{"compound": "Y2SeS2", "space_group": "C2/c", "method": "AM05", "remark": "doubtful: it includes the strain energy of another functional's geometry", "formation energy [eV per atom]": -1.97}